## beta-silicon nitride (P6_3/m, hexagonal), substitutional Ge on the Si site complexed with a N-site vacancy (GeSi–VN), charge +1, on the N site with 3 Si at 1.73 to 1.74 Å, atom: N with 2 Si at 1.71 to 1.74 Å and 1 Ge at 1.89 Å, 1.9 Å from the defect
r2SCAN results
remark: the vacancy's electrons may be shared out unevenly
ground-state Bader charge of N: -2.09 e
change in N Bader charge relative to the perfect crystal: 0.24 e